Simulation summary

Compound & Space group & Method & Remark & Energy of mixing from VRu and VCo in the Pm-3m structure [meV/atom] \\
\hline
V$_{4}$Co$_{3}$Ru & Im$\bar{3}$m, No. 229 & r²SCAN+rVV10 & doubtful: the cells may be in different spin or electronic states, so their differences needn't come from the stated change & -2.316 \\